Relaxed structures from a DFT study of an O dangling bond (backed by one Si) near the interface of SiO2 on Si(110)

They can include metastable forms and reference structures, such as a clean host or a free molecule. Learned potentials proposed many of the starting structures, and made any amorphous part.

A reaction's end (H6O73Si152), relaxed in HSE06:
231
Lattice="10.8886 0 0 0 11.5491 0 -0.1241 0.8352 31.0585" pbc="T T T"
Si 1.53 4.095 0.546
Si 1.514 0.316 0.641
Si 7.933 2.166 0.652
Si 2.872 6.049 0.692
Si 7.962 6.087 0.655
Si 1.445 7.901 0.692
Si 2.733 9.868 0.736
Si 2.915 2.202 0.789
Si 8.064 9.932 0.819
Si 6.629 0.219 0.855
Si 6.679 4.138 0.871
Si 6.688 8.037 0.874
Si 0.034 4.119 2.443
Si 0.017 0.3 2.509
Si 9.51 2.203 2.452
Si 9.524 6.042 2.462
Si -0.003 7.96 2.564
Si 9.546 9.911 2.627
Si 4.075 6.042 2.711
Si 4 9.886 2.718
Si 5.35 0.253 2.784
Si 4.062 2.211 2.807
Si 5.407 4.124 2.802
Si 5.385 7.995 2.791
Si 1.298 0.283 4.517
Si 8.19 2.197 4.462
Si 1.291 4.129 4.48
Si 8.194 6.043 4.466
Si 1.302 7.965 4.54
Si 6.826 0.272 4.588
Si 2.639 2.208 4.627
Si 6.843 4.123 4.612
Si 2.657 6.045 4.565
Si 6.835 7.971 4.608
Si 2.638 9.899 4.596
Si 8.187 9.9 4.562
Si 9.505 2.197 6.425
Si 10.853 4.127 6.429
Si 9.502 6.051 6.432
Si 5.428 0.277 6.484
Si 10.858 0.276 6.46
Si 4.062 2.204 6.497
Si 5.436 4.124 6.495
Si 4.063 6.044 6.463
Si 5.429 7.97 6.496
Si 10.859 7.969 6.477
Si 4.061 9.899 6.478
Si 9.512 9.898 6.494
Si 1.349 0.273 8.377
Si 6.778 0.274 8.404
Si 2.705 2.201 8.407
Si 8.138 2.199 8.353
Si 1.342 4.125 8.353
Si 6.781 4.124 8.412
Si 2.709 6.047 8.385
Si 8.135 6.052 8.358
Si 1.351 7.971 8.389
Si 6.774 7.973 8.422
Si 2.711 9.897 8.407
Si 8.135 9.897 8.4
Si 4.059 2.199 10.326
Si 9.508 2.196 10.27
Si -0.025 4.128 10.273
Si 5.42 4.124 10.327
Si 4.063 6.05 10.311
Si 9.506 6.054 10.273
Si -0.013 7.973 10.312
Si 5.423 7.975 10.349
Si 4.062 9.896 10.339
Si 9.513 9.894 10.306
Si -0.02 11.82 10.296
Si 5.419 11.822 10.323
Si 2.68 2.197 12.227
Si 8.144 2.194 12.191
Si 1.333 4.132 12.199
Si 6.792 4.126 12.233
Si 2.7 6.053 12.224
Si 8.149 6.054 12.197
Si 1.339 7.976 12.25
Si 8.161 9.895 12.23
Si 1.333 11.813 12.228
Si 6.793 11.81 12.227
Si 6.79 7.983 12.271
Si 2.701 9.898 12.265
Si 4.073 2.182 14.114
Si 9.525 2.191 14.087
Si -0.024 4.123 14.118
Si 5.412 4.113 14.14
Si 4.086 6.069 14.126
Si 9.504 6.06 14.112
Si 5.421 11.82 14.138
Si -0.017 7.975 14.182
Si 5.421 7.994 14.203
Si 4.041 9.902 14.214
Si 9.502 9.889 14.163
Si -0.02 11.814 14.154
Si 1.466 4.105 15.943
Si 8.213 2.198 16.014
Si 6.791 4.093 16.037
Si 2.718 6.066 16.02
Si 8.074 6.053 15.971
Si 8.079 9.904 16.043
Si 6.787 11.853 16.046
Si 2.776 2.162 16.053
Si 1.301 7.966 16.147
Si 1.329 11.847 16.09
Si 6.706 7.987 16.187
Si 2.67 9.897 16.163
Si 0.179 4.194 17.841
Si 9.503 5.936 17.788
Si 9.64 2.331 17.91
Si 9.418 9.967 17.945
Si 4.129 2.179 17.991
Si 5.466 4.104 17.989
Si 4.036 5.975 17.956
Si 10.675 7.962 17.991
Si -0.044 11.824 18.022
Si 5.46 11.792 17.988
Si 3.987 9.976 18.149
Si 5.278 7.936 18.154
O 8.605 2.761 19.12
O 8.592 5.509 19.101
H 3.226 2.193 19.179
O 0.997 4.338 19.279
O 3.107 5.912 19.308
O 8.542 10.105 19.339
O 6.425 11.696 19.317
O 6.38 4.122 19.367
O 0.86 11.616 19.381
O 3.127 10.3 19.531
O 6.074 7.669 19.589
Si 7.963 4.137 19.69
Si 1.904 5.323 20.196
Si 7.433 10.846 20.243
Si 0.286 7.922 20.273
Si 1.762 10.669 20.338
O 1.059 9.271 20.725
O 1.049 6.569 20.76
H 9.857 7.937 20.932
Si 6.11 8.182 21.116
O 6.671 9.696 21.085
O 8.295 4.131 21.244
O 8.079 11.889 21.293
O 2.483 4.508 21.452
O 1.932 11.461 21.725
O 4.633 8.226 21.792
O 6.981 7.205 22.088
O 4.932 3.958 22.344
O 3.063 2.097 22.357
Si 3.337 3.679 22.513
Si 8.718 4.596 22.709
Si 7.692 0.824 22.786
O 6.601 2.005 22.786
O 9.18 6.153 22.793
Si 2.059 0.973 22.933
O 9.945 3.707 23.237
Si 8.099 7.263 23.279
O 0.686 1.68 23.421
Si 6.07 3.407 23.369
Si 4.451 8.34 23.396
O 8.419 8.854 23.445
O 9.018 1.265 23.567
O 7.349 4.379 23.566
O 7.01 11.151 23.556
O 3.221 9.295 23.764
Si 10.193 2.283 23.966
O 2.929 4.045 24.045
O 4.104 6.873 24.002
O 5.831 8.908 24.038
Si 7.234 9.705 24.191
O 2.67 11.779 24.239
H 0.395 9.188 24.62
O 0.799 10.055 24.624
O 5.336 3.272 24.815
O 7.841 6.841 24.842
Si 2.393 10.268 24.756
Si 3.89 3.795 25.333
Si 3.602 6.698 25.535
O 10.11 2.535 25.573
O 2 6.957 25.647
O 7.609 9.93 25.744
O 10.291 7.15 25.939
O 9.068 4.88 26.138
O 3.997 5.23 26.082
Si 8.811 6.474 26.088
H 6.686 0.709 26.275
O 3.259 2.683 26.302
O 2.886 10.029 26.286
O 4.364 7.838 26.373
Si 0.811 7.033 26.735
Si 9.468 3.439 26.751
Si 6.788 10.888 26.775
O 5.33 10.263 26.965
Si 4.086 9.273 27.065
O 8.142 2.803 27.439
O 8.129 7.033 27.438
O 1.392 1.297 27.604
Si 2.663 2.278 27.734
O 0.896 5.761 27.694
O 1.019 8.302 27.697
O 10.496 3.588 27.994
O 7.507 10.873 28.22
O 9.887 12.02 28.38
O 2.19 3.626 28.5
O 9.703 9.423 28.528
O 3.765 1.495 28.625
Si 0.811 4.457 28.615
O 3.874 8.898 28.628
O 7.384 4.955 28.733
Si 7.464 3.36 28.8
Si 7.415 6.551 28.798
Si 0.563 12.112 28.776
O 5.944 2.846 28.888
O 5.907 7.135 28.879
Si 0.375 9.176 28.873
O 1.132 10.605 28.942
Si 8.945 10.804 28.899
Si 4.761 7.993 29.641
Si 4.812 2.062 29.713
O 8.311 2.926 30.123
O 8.288 6.985 30.105
O 0.695 1.317 30.203
O 0.577 4.852 30.165
O 0.497 8.505 30.333
O 3.757 7.005 30.441
O 8.83 10.883 30.501
O 5.526 0.899 30.575
O 4.002 3.031 30.721
O 5.517 8.986 30.661
H 3.551 10.704 30.654
H 5.591 5.029 30.802

A reaction's end (H6O73Si152), relaxed in HSE06:
231
Lattice="10.8886 0 0 0 11.5491 0 -0.1241 0.8352 31.0585" pbc="T T T"
Si 1.52 4.093 0.546
Si 1.524 0.318 0.643
Si 7.933 2.163 0.662
Si 2.862 6.039 0.706
Si 7.957 6.089 0.654
Si 1.447 7.901 0.67
Si 2.737 9.868 0.734
Si 2.915 2.209 0.797
Si 8.059 9.935 0.813
Si 6.623 0.22 0.86
Si 6.68 4.137 0.874
Si 6.678 8.039 0.86
Si 0.026 4.117 2.443
Si 0.016 0.296 2.506
Si 9.508 2.199 2.459
Si 9.521 6.044 2.46
Si -0.003 7.96 2.548
Si 9.541 9.908 2.623
Si 4.072 6.043 2.719
Si 3.998 9.886 2.719
Si 5.346 0.253 2.789
Si 4.063 2.215 2.813
Si 5.407 4.127 2.804
Si 5.384 7.997 2.786
Si 1.296 0.282 4.516
Si 8.188 2.196 4.466
Si 1.288 4.129 4.479
Si 8.194 6.045 4.465
Si 1.298 7.966 4.532
Si 6.824 0.271 4.591
Si 2.635 2.209 4.629
Si 6.843 4.124 4.613
Si 2.653 6.046 4.571
Si 6.833 7.971 4.605
Si 2.635 9.897 4.596
Si 8.186 9.9 4.562
Si 9.504 2.197 6.428
Si 10.851 4.127 6.429
Si 9.501 6.052 6.432
Si 5.426 0.276 6.486
Si 10.857 0.275 6.461
Si 4.061 2.204 6.498
Si 5.434 4.124 6.496
Si 4.061 6.044 6.466
Si 5.428 7.97 6.494
Si 10.858 7.969 6.473
Si 4.059 9.898 6.478
Si 9.511 9.897 6.494
Si 1.349 0.273 8.379
Si 6.777 0.274 8.405
Si 2.704 2.201 8.409
Si 8.137 2.199 8.355
Si 1.341 4.125 8.353
Si 6.78 4.124 8.414
Si 2.708 6.047 8.389
Si 8.134 6.052 8.359
Si 1.35 7.971 8.387
Si 6.773 7.973 8.421
Si 2.71 9.897 8.408
Si 8.134 9.897 8.4
Si 4.059 2.199 10.328
Si 9.508 2.196 10.272
Si -0.026 4.127 10.273
Si 5.42 4.124 10.33
Si 4.063 6.05 10.314
Si 9.505 6.054 10.273
Si -0.013 7.973 10.312
Si 5.422 7.975 10.349
Si 4.061 9.896 10.34
Si 9.513 9.894 10.306
Si -0.02 11.82 10.3
Si 5.418 11.822 10.324
Si 2.681 2.197 12.23
Si 8.145 2.194 12.193
Si 1.333 4.132 12.199
Si 6.792 4.125 12.236
Si 2.7 6.052 12.226
Si 8.149 6.054 12.198
Si 8.162 9.895 12.23
Si 1.333 11.814 12.233
Si 6.793 11.81 12.228
Si 1.34 7.976 12.251
Si 6.79 7.983 12.271
Si 2.701 9.899 12.266
Si 4.074 2.182 14.119
Si 9.526 2.191 14.09
Si -0.023 4.123 14.118
Si 5.415 4.112 14.147
Si 4.086 6.068 14.128
Si 9.506 6.06 14.111
Si 5.423 11.821 14.139
Si -0.015 7.975 14.184
Si 5.42 7.993 14.202
Si 4.043 9.903 14.214
Si 9.504 9.888 14.163
Si -0.019 11.814 14.161
Si 1.466 4.103 15.943
Si 8.216 2.198 16.018
Si 6.796 4.095 16.045
Si 2.718 6.064 16.022
Si 8.08 6.055 15.974
Si 8.079 9.901 16.04
Si 6.791 11.853 16.045
Si 2.777 2.162 16.059
Si 1.304 7.967 16.15
Si 1.328 11.846 16.102
Si 6.706 7.985 16.184
Si 2.672 9.897 16.162
Si 0.178 4.193 17.84
Si 9.51 5.942 17.792
Si 9.642 2.33 17.916
Si 9.412 9.96 17.944
Si 4.133 2.18 17.996
Si 5.47 4.106 18
Si 4.034 5.973 17.959
Si 10.688 7.969 18.002
Si -0.051 11.815 18.034
Si 5.465 11.794 17.985
Si 5.277 7.934 18.147
Si 3.991 9.98 18.145
O 8.604 2.766 19.122
O 8.592 5.517 19.099
H 3.232 2.188 19.185
O 0.998 4.335 19.278
O 3.103 5.918 19.312
O 8.527 10.079 19.335
O 6.428 11.695 19.316
O 6.385 4.129 19.379
O 0.836 11.581 19.403
O 3.133 10.314 19.526
O 6.072 7.657 19.587
Si 7.969 4.143 19.694
Si 1.903 5.317 20.198
Si 7.43 10.837 20.241
Si 0.303 7.927 20.288
Si 1.774 10.666 20.351
O 1.047 6.561 20.771
O 1.131 9.24 20.771
H 9.875 7.97 20.947
Si 6.098 8.179 21.105
O 6.65 9.694 21.081
O 8.325 4.144 21.243
O 8.093 11.87 21.284
O 2.482 4.501 21.451
O 1.957 11.459 21.735
O 4.601 8.235 21.766
O 6.913 7.205 22.126
O 4.934 3.974 22.33
O 3.079 2.092 22.363
Si 3.344 3.675 22.511
O 6.619 2.03 22.725
Si 8.73 4.615 22.712
Si 7.707 0.847 22.764
O 9.154 6.186 22.787
Si 2.077 0.968 22.955
O 9.965 3.739 23.245
H 2.256 8.925 23.204
Si 6.08 3.414 23.342
Si 8.065 7.276 23.295
O 0.71 1.695 23.433
Si 4.447 8.326 23.364
O 8.309 8.876 23.436
O 9.03 1.303 23.532
O 7.353 4.39 23.554
O 7 11.206 23.56
O 3.057 9.247 23.656
Si 10.209 2.302 23.964
O 2.944 4.053 24.042
O 4.09 6.89 23.994
O 5.695 9.054 24.049
Si 7.175 9.759 24.198
O 2.725 11.776 24.246
O 0.738 9.95 24.648
O 5.35 3.255 24.787
O 7.802 6.849 24.85
Si 2.181 10.372 24.886
Si 3.915 3.791 25.321
Si 3.603 6.691 25.544
O 10.109 2.544 25.569
O 2.008 6.924 25.634
O 7.533 9.947 25.752
O 10.267 7.102 25.931
O 9.001 4.864 26.124
O 4.047 5.229 26.062
Si 8.786 6.465 26.088
H 6.582 0.71 26.294
O 3.282 2.691 26.298
O 2.953 10.059 26.273
O 4.37 7.845 26.354
Si 9.458 3.445 26.746
Si 0.795 7.067 26.695
Si 6.754 10.903 26.815
Si 4.082 9.257 27.094
O 5.341 10.225 27.114
O 8.11 7.034 27.439
O 8.155 2.784 27.455
O 1.404 1.321 27.594
O 1.016 8.343 27.644
Si 2.671 2.307 27.73
O 0.903 5.82 27.707
O 10.5 3.633 27.971
O 7.533 10.934 28.223
O 9.909 12.05 28.392
O 2.195 3.664 28.473
O 9.71 9.449 28.532
O 3.763 1.521 28.63
Si 0.816 4.501 28.597
O 3.818 8.823 28.636
O 7.406 4.947 28.744
Si 7.478 3.352 28.812
Si 7.411 6.543 28.801
Si 0.389 9.195 28.841
Si 0.586 12.13 28.771
O 5.953 2.85 28.901
O 5.893 7.106 28.884
O 1.152 10.622 28.926
Si 8.965 10.834 28.903
Si 4.746 7.958 29.648
Si 4.811 2.076 29.721
O 8.321 2.917 30.137
O 8.28 6.992 30.106
O 0.728 1.331 30.199
O 0.581 4.858 30.159
O 0.526 8.51 30.298
O 3.767 6.965 30.47
O 8.84 10.903 30.507
O 5.514 0.907 30.584
O 5.504 8.973 30.648
O 4.001 3.048 30.726
H 3.561 10.708 30.657
H 5.596 5.021 30.804
